Calculated properties

| Crystal | Space group | Case | Method | Remark | Result |
|---|---|---|---|---|---|
| GeP | R3m | on the lattice of SiP | DFT-LDA | - | density of states within about 0.2 eV of the Fermi level 0.052 states/eV per atom |
| tetragonal ZrCuP2 | P4/nmm, tetragonal | - | MS2 | doubtful: the average over energy may be far from the value at the Fermi level itself, and can even change the other way | density of states within about 0.2 eV of the Fermi level 0.318 states/eV per atom |
| trigonal CuAuLaCa | P3m1, trigonal | in the CaLaIrCu lattice | optPBE-vdW | - | density of states within about 0.2 eV of the Fermi level 0.944 states/eV per atom; mean Fermi velocity 2.503 10⁵ m/s |
| tetragonal PtAl | P4/mmm, tetragonal | - | HSE | - | density of states within about 0.2 eV of the Fermi level 0.280 states/eV per atom |